Simulation summary

H6ILiSi (space group P1)
functional: r2SCAN+rVV10
mean Bader basin volume (Li): 4.1 Å³
mean Bader basin volume (Si): 6.8 Å³
mean Bader basin volume (H): 12.6 Å³
mean Bader basin volume (I): 60.5 Å³